First-principles data

Q: What does HSE give for S(Se) (site 4 of 8) in trigonal Cd7HgSe8 in P3m1, no. 156 (1 of 24 replaced)?
A: The calculated width of the largest electronic gap close to EF is 1.195 eV and the calculated energy of the lowest unoccupied state relative to the highest occupied state is 1.195 eV.

Q: What does HSE give for Nb(Si) in akimotoite (magnesium metasilicate) (1 of 8 replaced)?
A: The calculated width of the largest electronic gap close to EF is 3.730 eV, the calculated energy of the lowest unoccupied state relative to the highest occupied state is 2.333 eV, the net spin magnetization integrated over the cell is 1 Bohr magnetons and the largest atomic spin magnetic moment is 0.757 Bohr magnetons.
Experimentally, undoped MgSiO3 (enstatite, Pbca) has a band gap of 8.8 eV (300 K, normal-incidence specular reflectance).